{"compound": "surface reaction O2(a) → 2 O(a) on ruthenium (0001) precovered with 1.3 hfac per square nanometre", "system": "1.59 nm² cell, hfac: hexafluoroacetylacetonate", "method": "harmonic transition-state theory on rev-vdW-DF2", "remark": "this method missed its lab check on clean surfaces' barriers; any barrier to entering the layer is left out; no saddle was found on the path", "log10 of the unblocked reaction probability per gas-surface encounter at 300 °C (no blocking by the layer)": 0.0}
{"compound": "formation of COOH* and H* from HCOOH* on the Rh(211) slab with Cp preadsorbed at a surface density of 1.7 nm⁻²", "system": "lateral cell area: 1.78 nm²", "method": "harmonic transition-state theory on r²SCAN+rVV10//rev-vdW-DF2", "remark": "the same calculation in rev-vdW-DF2 missed its lab check on clean surfaces' barriers; the barrier may be too high, as the path starts above the reactants' lowest state; the layer rearranges into a higher form than its reference, and a lower one may exist; the search may have missed a lower arrangement of the layer; any barrier to entering the layer is left out; the saddle is mainly another motion than the bond's breaking; the slab's lower magnetic state isn't used", "log10 of the unblocked reaction probability per gas-surface encounter at 300 °C (no blocking by the layer)": 0.0}
{"compound": "MoSi2(112) surface reaction SiCl4* → SiCl3* + Cl* (tetragonal structure, Si-terminated slab, 8.1 at./nm² of preadsorbed Cl)", "system": "lateral cell area: 1.24 nm²", "method": "harmonic transition-state theory on r²SCAN+rVV10//rev-vdW-DF2", "remark": "the same calculation in rev-vdW-DF2 missed its lab check on clean surfaces' barriers; the layer has a lower arrangement that the search missed; the saddle has no imaginary mode on a rigid slab; the surface itself rearranges; the layer rearranges into a higher form than its reference, and a lower one may exist; may include a further rebuilding of the surface; the saddle is mainly another motion than the bond's breaking; may be too fast, as any rise to the separated fragments isn't counted", "log10 of the unblocked reaction probability per gas-surface encounter at 300 °C (no blocking by the layer)": -24.9}
{"compound": "WBr5* → WBr4* + Br* on I-precovered, Si-terminated tetragonal WSi2(112) (5.6 I/nm²)", "system": "lateral cell area: 1.24 nm²", "method": "harmonic transition-state theory on rev-vdW-DF2", "remark": "this method missed its lab check on clean surfaces' barriers; the layer has a lower arrangement that the search missed; the surface itself rearranges; the layer rearranges into a higher form than its reference, and a lower one may exist; may include a further rebuilding of the surface; any barrier to entering the layer is left out; may be too fast, as any rise to the separated fragments isn't counted", "log10 of the unblocked reaction probability per gas-surface encounter at 300 °C (no blocking by the layer)": -4.7}
{"compound": "the reaction Mo((CH3)3CN)2(N(CH3)2)2* → Mo((CH3)3CN)(N(CH3)2)2* + (CH3)3CN* on Mo(110) precovered with 4.6 CO per nm²", "system": "1.75 nm² cell", "method": "harmonic transition-state theory on optB88-vdW//rev-vdW-DF2", "remark": "the same calculation in rev-vdW-DF2 missed its lab check on clean surfaces' barriers; any barrier to entering the layer is left out; may be too fast, as any rise to the separated fragments isn't counted", "log10 of the unblocked reaction probability per gas-surface encounter at 300 °C (no blocking by the layer)": 0.0}
{"compound": "the reaction HCOOH* → COOH* + H* on Ir(111) precovered with 1.9 (MeCp) per nm²", "system": "1.61 nm² cell", "method": "harmonic transition-state theory on r²SCAN+rVV10//rev-vdW-DF2", "remark": "the same calculation in rev-vdW-DF2 missed its lab check on clean surfaces' barriers; any barrier to entering the layer is left out", "log10 of the unblocked reaction probability per gas-surface encounter at 300 °C (no blocking by the layer)": -0.5}
{"compound": "SiH3CH3* dissociation into SiH2CH3* and H* on Si-terminated TaSi2(10-12) with 7.9 preadsorbed Br atoms per nm²", "system": "lateral cell area: 1.53 nm²", "method": "harmonic transition-state theory on rev-vdW-DF2", "remark": "this method missed its lab check on clean surfaces' barriers; the layer has a lower arrangement that the search missed; the surface itself rearranges; the layer rearranges into a higher form than its reference, and a lower one may exist; may include a further rebuilding of the surface; only an estimate, as no saddle converged", "log10 of the unblocked reaction probability per gas-surface encounter at 300 °C (no blocking by the layer)": -11.8}
{"compound": "Al(CH3)2Cl* dissociation into Al(CH3)2* and Cl* on Al-terminated Al3Ta(110) with 7.2 preadsorbed Br atoms per nm²", "system": "lateral cell area: 1.4 nm²", "method": "harmonic transition-state theory on rev-vdW-DF2", "remark": "this method missed its lab check on clean surfaces' barriers; the layer has a lower arrangement that the search missed; the surface itself rearranges; counts from the reactant's rearranged layer; may include a further rebuilding of the surface; any barrier to entering the layer is left out; may be too fast, as any rise to the separated fragments isn't counted", "log10 of the unblocked reaction probability per gas-surface encounter at 300 °C (no blocking by the layer)": -5.7}
{"compound": "reaction Cu(P(CH3)3)(Cp)* → Cu(cyclo[CCHCHCHCH])(P(CH3)3)* + H* on Al-terminated θ-CuAl2(001) precovered with 6.6 CH3 per nm²", "system": "lateral cell area: 1.83 nm²", "method": "harmonic transition-state theory on r²SCAN+rVV10//rev-vdW-DF2", "remark": "the same calculation in rev-vdW-DF2 missed its lab check on clean surfaces' barriers; the layer rearranges into a higher form than its reference, and a lower one may exist; may be too fast, as any rise to the separated fragments isn't counted", "log10 of the unblocked reaction probability per gas-surface encounter at 300 °C (no blocking by the layer)": -10.0}
{"compound": "the reaction AlH(CH3)2* → Al(CH3)2* + H* on Al-terminated γ-TiAl(110) precovered with 7.3 I per nm²", "system": "1.37 nm² cell", "method": "harmonic transition-state theory on RPBE//rev-vdW-DF2", "remark": "the layer has a lower arrangement that the search missed; the surface itself rearranges; counts from the reactant's rearranged layer; the search may have missed a lower arrangement of the layer; may include a further rebuilding of the surface; the barrier may be too low, as DFT didn't follow the whole path; any barrier to entering the layer is left out", "log10 of the unblocked reaction probability per gas-surface encounter at 300 °C (no blocking by the layer)": -8.3}
{"compound": "decomposition of RhCl(CO)2* to RhCl(CO)* + CO* on the (110) face of RhAl terminated by both aluminum and rhodium and carrying 15.8 Al adatoms per square nanometer", "system": "lateral cell area: 1.01 nm²", "method": "harmonic transition-state theory on RPBE//rev-vdW-DF2", "remark": "the barrier may be far too high, as the path may not begin at the reactant's lowest pose; the saddle has no imaginary mode on a rigid slab; the surface itself rearranges; may be too fast, as any rise to the separated fragments isn't counted", "common logarithm of the reaction probability per molecule striking the surface from the gas at 300 °C": 0.0}
{"compound": "reaction SiH3N(CH3)2* → N(CH3)2* + SiH3* on Si-terminated C54-TiSi2(111) precovered with 3.9 (Cp) per nm²", "system": "lateral cell area: 1.82 nm²", "method": "harmonic transition-state theory on RPBE//rev-vdW-DF2", "remark": "the layer has a lower arrangement that the search missed; the surface itself rearranges; the layer rearranges into a higher form than its reference, and a lower one may exist; getting through the layer probably has a higher barrier; may be too fast, as any rise to the separated fragments isn't counted", "log10 of the unblocked reaction probability per gas-surface encounter at 300 °C (no blocking by the layer)": -25.2}
{"compound": "reaction Ru(dmbd)(CO)3* → Ru(CO)3* + dmbd* on Al-terminated RuAl(100) precovered with 1.2 dmbd per nm²", "system": "1.61 nm² cell, dmbd: 2,3-dimethylbutadiene", "method": "harmonic transition-state theory on optB88-vdW//rev-vdW-DF2", "remark": "the same calculation in rev-vdW-DF2 missed its lab check on clean surfaces' barriers; any barrier to entering the layer is left out; may be too fast, as any rise to the separated fragments isn't counted", "log10 of the unblocked reaction probability per gas-surface encounter at 300 °C (no blocking by the layer)": 0.0}